We ran r²SCAN on Ba2InSbO6 (space group Fm-3m) and found that its cell volume per atom is 14.2 Å^3/atom.

We ran r²SCAN on FeSbTe (space group P21/c, No. 14) and found that its cell volume per atom is 21.4 Å^3/atom.